Fe2O5Rb2 (space group C2/m) was studied in r²SCAN+U, where its density equals 4.46 g/cm³ and its energy above competing phases equals 119 meV/atom.
Within r²SCAN, Cl6K7Ni4S2 (space group Cmmm) is found to have a density of 3.08 g/cm³, an energy above competing phases of 45 meV/atom, a cohesive energy of 3.59 eV/atom and a states at Fermi level of 0.20 per eV per atom.